Computed values

Task: estimate the r2SCAN+rVV10//rev-vdW-DF2 result for Al(CH3)3 on acac-precovered Ru(10-15) (1.8 acac/nm²) (1.69 nm² cell, acac: acetylacetonate) (remark: the same calculation in rev-vdW-DF2 missed its lab check on clean surfaces).
Answer: adsorption energy, with more negative values meaning stronger binding -3.09 eV